Simulation summary

hexagonal iron gallium antimonide Fe3GaSb2 in P6/mmm was studied in HSE12, where its net magnetization equals 0.00 μ_B/atom.

Within MVS, orthorhombic Pr-Ir-Pt compound PrIrPt in Imma (uniaxially strained by -3% along [100]) is found to have a net magnetization of 0.75 μ_B/atom.

VHfS4 in P-6m2 was studied in r2SCAN+D3(BJ), where its net magnetization equals 0.17 μ_B/atom.

Within DFT (PBEsol), trigonal cadmium mercury manganese telluride Cd3HgMn2Te6 in P3m1 (in the unit cell of Cd3HgZn2Te6) is found to have a net magnetization of 0.83 μ_B/atom.

Cs2KCuF6 double perovskite (-1.6% biaxial strain parallel to (111)) was studied in HSE12, where its net magnetization equals 0.20 μ_B/atom.

Within HSE06 hybrid DFT, MnRuPdAl in F-43m (on the lattice of MnRuNiAl) is found to have a net magnetization of 1.09 μ_B/atom.

Within rev-vdW-DF2, tetragonal Co-Al compound Co2Al3 in I4/mmm is found to have a net magnetization of 0.21 μ_B/atom.

rhombohedral rubidium cerium sulfide RbCeS2 in R-3m (uniaxially strained by -1.2% along [1-100]) was studied in DFT (PBEsol), where its net magnetization equals 0.25 μ_B/atom.

rhombohedral strontium vanadium fluoride SrVF6 in R-3m (+2% biaxial strain parallel to (11-20)) was studied in r2SCAN meta-GGA, where its net magnetization equals 0.12 μ_B/atom.

cubic vanadium indium fluoride VInF3 in Pm-3m (-3% biaxial strain parallel to (111)) was studied in PBEsol+SOC, where its net magnetization equals 0.00 μ_B/atom.

cubic Ta-W-Co compound Ta2WCo in Fm-3m was studied in HSE06 hybrid DFT, where its net magnetization equals 0.29 μ_B/atom.

Sr2CaRuO6 in I4/m was studied in PBEsol+SOC, where its net magnetization equals 0.20 μ_B/atom.

Within r2SCAN meta-GGA, orthorhombic Mn-Co-Al compound Mn2Co3Al in Cmmm (+1.5% biaxial strain parallel to (100)) is found to have a net magnetization of 1.35 μ_B/atom.

Within r2SCAN meta-GGA, L12 trinickel aluminide (uniaxially strained by +1% along [001]) is found to have a net magnetization of 0.22 μ_B/atom. Experimentally, unstrained Ni3Al (Pm-3m) has a saturation moment per atom of 0.0563 μB (magnetization measurement).

Within WC, cubic lithium scandium nickel germanide LiScNiGe in F-43m (in the unit cell of LiScNiSi) is found to have a net magnetization of 0.00 μ_B/atom.

Within HSE06 hybrid DFT, B1 chromium monocarbide (+0.8% biaxial strain parallel to (110)) is found to have a net magnetization of 0.97 μ_B/atom.